Within r²SCAN+rVV10, the reaction Hf(NEtMe)4 → Hf(NEtMe)3* + NEtMe* (Hf(NEtMe)4 = tetrakis(ethylmethylamido)hafnium) at a full inhibitor layer of bis(dimethylamino)dimethylsilane (bound by SiMe2(NMe2)2 → SiC4H12N* + C2H6N*; 1.3 per nm²) on bare W(110) (1.48 nm² cell) (remark: not checked against measurements; an unconfirmed saddle; the inhibitors move aside, over an unknown barrier; the top may be a constrained point on the way into the layer) is found to have a saddle-point energy relative to the isolated reactants of 1.69 eV, an activation energy from the adsorbed state of 2.53 eV and a ΔETS, inhibited minus uninhibited surface, each at its best site of 4.96 eV.
Ti at the (10-13)[1-210] symmetric tilt boundary in hexagonal close-packed Ru (substituting for Ru, 2.25 solute atoms per nm²) was studied in r²SCAN, where its shortest Ti–Ru interatomic distance equals 2.70 angstrom, its QTAIM (Bader) atomic charge of the Ti solute equals 1.48 e and its additional expansion perpendicular to the boundary plane vs. the clean boundary equals 0.03 angstrom.
Within LAK on r²SCAN geometries, an O atom (bonded to 1 Ga and 2 Zn; 3.97 Å from the defect) at interstitial H (charge +1; as a hydroxyl; nearest metals Ga at 2.4 Å, Zn at 2.6 Å, Ga at 3.2 Å, In at 3.2 Å and Ga at 3.4 Å) in InGaZnO4 in a low-density amorphous state at 4.75 g/cm³ (remark: such values missed their lab check; a learned potential made the glass; includes a lasting rearrangement of the glass) is found to have an electric quadrupole coupling constant C_Q of the O-17 nucleus of 4.26 MHz.
an isolated pair of neutral Sc and Cu atoms (lowest electronic state found, relative to the separate atoms) was studied in scalar-relativistic CCSD(T) (remark: not checked against measurements), where its energy relative to the separated atoms at R = 2 Å equals -0.286 eV and its energy relative to the separated atoms at R = 2.2 Å equals -1.051 eV.
Within LC-ωPBE-D3(BJ)/SMD//B3LYP-D4, the aqueous cleavage of the Si-Si bond of SiF-Si under the dimer of a nine-atom cage cut from Si(100) and capped with H (a cluster model of silicon) by F⁻ (3 further explicit waters, etchant at 1 mol/L, associative path) (remark: this method missed its lab check; the change with temperature is unreliable; rough, as its top isn't a saddle) is found to have a per-bond log10 TST rate (rate in s⁻¹) for 1 M etchant at T = 80 °C of -2.9.
Within PBEsol on rescaled r²SCAN geometries, a freestanding NW (wire axis ∥ [110], D = 0.63 nm) of NiSi2 [Fm-3m, cubic] (9 atoms per repeat, as Ni3Si6) is found to have a g(EF), electronic density of states per atom at the Fermi level of 0.333 states/(eV atom).
Within HSE, interstitial O in a stack of monoclinic HfO2(001) between Ti3AlC(001) electrodes (1.9 Å from the electrode's outer plane at interface 1, 7.5×10¹³ per cm²) (remark: one site in one model; run without spin) is found to have an electrons donated by the defect to the electrode (Bader) of -0.83 and a qB(O), the net Bader charge of -1.55 e.
Within r²SCAN, As substituting for Si at the tetragonal WSi2(110)/Ti-terminated TiN(111) coincidence interface (one solute atom per 0.71 nm², matched at 4:9 surface cells, rotated by 0.2°, TiN strained by 1.2% and 0.4%) (remark: not checked against measurements; an idealized interface, with no sites tried inside the TiN; the conductor would break within itself first) is found to have a substitutional-solute segregation energy to the WSi2 fracture surface from bulk WSi2 (negative for favorable segregation) of -1.31 eV.
Within ωB97M-V/SMD//B3LYP-D4, the aqueous cleavage of the Si-O bond of Si(CH3)-O at a corner of the cage Si4O6, whose other corners bear H (a cluster model of a low-k organosilicate) by acid hydrolysis with H3O⁺ (3 further explicit waters, etchant at 1 mol/L, direct path with no adduct) (remark: this method missed its lab check; probably too high, as the hydronium must stay beside the bond) is found to have a ΔG‡ at 25 °C (maximum rise in G from the reactants or any prior minimum) of 78.9 kJ mol⁻¹, a per-bond log10 TST rate (rate in s⁻¹) for 1 M etchant at T = 25 °C of -1.0 and a common logarithm of the per-bond second-order rate constant k2 in L mol⁻¹ s⁻¹ (Eyring theory, 25 °C, infinite dilution) of -1.0.
An In atom (neighbours O at 2.12, 2.12, 2.15, 2.18 and 2.20 Å; nearest metal Ga at 2.97 Å; 3.4 Å from the defect) at an O vacancy holding two H (charge +1; as two H on metals; the missing O was bonded to 1 In, 1 Ga and 2 Zn; nearest metals Ga at 1.7 Å, Zn at 1.9 Å, Zn at 2.3 Å, In at 2.8 Å and Zn at 3.5 Å) in amorphous oxide with a metal composition of In:Ga:Zn = 1:3:2 was studied in HSE06 on r²SCAN geometries (remark: a learned potential made the glass; this method's Ga and In couplings were 30 to 70% too small in two measured radicals; the isotropic part lacks core polarization; this form is never the stable one in HSE06), where its ¹¹⁵In isotropic hyperfine coupling constant equals -7.7 MHz, its smallest-magnitude principal value of the ¹¹⁵In hyperfine tensor equals -3.1 MHz, its intermediate-magnitude principal value of the ¹¹⁵In hyperfine tensor equals -9.6 MHz and its A_max(¹¹⁵In) (hyperfine principal value of largest magnitude) equals -10.5 MHz.
Within r²SCAN, an O vacancy holding one H in amorphous Ga-Zn oxide (Ga:Zn = 1:2) (remark: a learned potential made the glass; not checked against measurements) is found to have a site-to-site standard deviation of the H incorporation energy into the vacancy from H2 gas, per H, q = 0 (empty) and q = +1 (filled), EF at the CBM of 0.25 eV and a site-to-site standard deviation of the H incorporation energy into the vacancy from H2 gas, per H, q = +2 (empty) and q = +1 (filled), EF at the CBM of 0.35 eV.
An O atom (neighbours Ga at 1.84 Å (which has 3 O), Zn at 1.92 Å (4 O), Zn at 1.96 Å (4 O); 2.9 Å from the defect) at an O vacancy (charge +1; the missing O was bonded to 1 Ga and 2 Zn; nearest metals Ga at 1.8 Å, Zn at 1.9 Å, Zn at 2.6 Å, Zn at 2.8 Å and Zn at 2.9 Å) in amorphous oxide of Ga and Zn in the atomic ratio 1:5 was studied in HSE06 on r²SCAN geometries (remark: not checked against measurements; a learned potential made the glass; this form is never the stable one in HSE06), where its A_iso(¹⁷O) equals -45.3 MHz, its ¹⁷O HFC tensor principal value of least magnitude equals -32.7 MHz, its ¹⁷O hyperfine principal value (intermediate in magnitude) equals -33.3 MHz and its ¹⁷O HFC tensor principal value of greatest magnitude equals -69.8 MHz.